{"compound": "ZnInSbTe", "space_group": "R3m", "system": "interstitial H", "method": "r2SCAN+rVV10", "binding energy of one added H atom [eV]": -1.62, "volume that one added H atom takes up [Å³]": -5.5, "change of the cell's net moment with one H atom added [μB]": 0.00}
{"compound": "orthorhombic Ba5P3", "space_group": "Cmcm", "system": "(010) face", "method": "r²SCAN", "remark": "on (010), C next to Ba, H to Ba and P", "barrier to splitting gaseous CH4 in r2SCAN [eV]": 0.83, "transition-state energy for splitting CH4 in r2SCAN [eV]": 0.83}
{"compound": "AgAuSe", "space_group": "C2/m", "system": "(021) surface", "method": "r²SCAN", "surface energy [J/m2]": 0.34}
{"compound": "tetragonal Hf6Al3Ge7Te2", "space_group": "I-4m2", "method": "r2SCAN+rVV10", "magnetic moment [μB/atom]": 0.00}
{"compound": "rhombohedral NdBN2", "space_group": "R-3c", "method": "r²SCAN", "remark": "4f moments left out", "magnetic moment [μB/atom]": 0.00}
{"compound": "orthorhombic Ba2Ca3B2C3N4", "space_group": "Fmmm", "system": "(110) face", "method": "r²SCAN", "remark": "may be polar", "surface energy [J/m2]": 1.31}
{"compound": "cubic Os2TaSi", "space_group": "Fm-3m", "method": "r²SCAN", "formation energy [eV/atom]": -0.18}
{"compound": "wurtzite AlN", "experiment": "density 3.26 g/cm³ (point group 6mm), cohesive energy 5.76 eV per atom (heats of formation)", "method": "r2SCAN+rVV10", "density [g/cm³]": 3.28, "energy above competing phases [meV/atom]": -1654, "cohesive energy [eV/atom]": 5.95}
{"compound": "rhombohedral Tl6WO12", "space_group": "R-3", "method": "HSE06", "theoretical band gap [eV]": 1.36}
{"compound": "tetragonal SrAg2GeS4", "space_group": "I-42m", "system": "(100) face", "method": "r2SCAN+rVV10", "surface energy [J/m2]": 0.46}
{"compound": "hexagonal PdAuRe2N4", "space_group": "P-6m2", "method": "r²SCAN", "shear modulus [GPa]": 127, "Young's modulus [GPa]": 332}
{"compound": "ScAl6BC6", "space_group": "R-3m", "method": "G₀W₀@r2SCAN", "theoretical least direct gap by G0W0 with spin-orbit coupling [eV]": 2.61, "theoretical excess of the least direct gap over the band gap by G0W0 with spin-orbit coupling [eV]": 1.06}
{"compound": "HfCr2", "space_group": "Fd-3m", "method": "r²SCAN", "formation energy [eV/atom]": 0.08}
{"compound": "rhombohedral MgSbTe2I", "space_group": "R-3m", "method": "r2SCAN+rVV10", "density [g/cm³]": 5.42, "energy above competing phases [meV/atom]": 18, "cohesive energy [eV/atom]": 2.81}
{"compound": "triclinic BaLuHO2", "space_group": "P1", "method": "r²SCAN", "volume [Å³/atom]": 15.8}
{"compound": "Ta3In3C2", "space_group": "P-3m1", "method": "r²SCAN", "volume [Å³/atom]": 16.9}
{"compound": "orthorhombic NaLi3TiTeSe3", "space_group": "Pnma", "method": "r2SCAN+rVV10", "magnetic moment [μB/atom]": 0.00}
{"compound": "monoclinic CaGeAs", "space_group": "P21/m", "method": "r2SCAN+rVV10", "volume [Å³/atom]": 26.4}
{"compound": "trigonal PbTiI6", "space_group": "P-31c", "method": "r2SCAN+rVV10", "volume [Å³/atom]": 39.9}
{"compound": "orthorhombic ordered In0.8Ga0.2As", "space_group": "Imm2", "experiment": "In0.8Ga0.2As (alloy, F-43m): band gap 0.51 eV (film, 300 K, direct, epitaxial single crystal on (100) GaAs, n = 1e17 to 1e18 cm-3, electroreflectance)", "method": "HSE06", "theoretical band gap [eV]": 0.51}
{"compound": "tetragonal Ba3TiO5", "space_group": "I4/mcm", "method": "HSE06", "formation energy [eV/atom]": -2.99}
{"compound": "triclinic Cu15RhB16Se16S16", "space_group": "P1", "method": "r2SCANh", "energy above competing phases [meV/atom]": 47}
{"compound": "Ni6PdSi", "space_group": "P4/mmm", "system": "(112) surface, slab: large", "method": "learned potential, on a structure that it relaxed and DFT didn't", "adsorption energy of H2O by a learned potential, on a structure that it relaxed and DFT didn't [eV]": -0.46, "adsorption energy of NH3 by a learned potential, on a structure that it relaxed and DFT didn't [eV]": -0.99, "adsorption energy of H2O less that of NH3 by a learned potential, on a structure that it relaxed and DFT didn't [eV]": 0.53}
{"compound": "tetragonal Na4CaPd15", "space_group": "P4/mmm", "system": "H interstitial defect", "method": "r²SCAN", "binding energy of one added H atom [eV]": 0.56, "volume that one added H atom takes up [Å³]": 2.6}